First-principles data

r2SCAN+rVV10//rev-vdW-DF2 predicts that the reaction W((CH3)3CN)2(N(CH3)2)2(g) + 12 HCOOH(g) → W(s) + 24 CO(g) + 27 H2(g) + 2 N2(g) (remark: this method missed its lab check, putting depositions too far uphill) has an electronic reaction energy of 39.03 eV, a reaction free energy with each gas at 1 bar (200 °C) of 6.28 eV, a reaction free energy with each gas at 1 bar (300 °C) of 0.87 eV and a reaction free energy with each gas at 1 bar (400 °C) of -4.58 eV.